La3Ag2Sn4 [C2/m] was studied in r2SCAN, where its DOS(E_F) equals 0.36 per eV per atom.